Calculated properties

ScYLi$_{2}$Se$_{2}$S$_{2}$ in No. 10 / BLYP / formation energy referenced to the P2/m phases of Li$_{2}$YScSe$_{4}$ and Li$_{2}$YScS$_{4}$: 2.111 meV atom⁻¹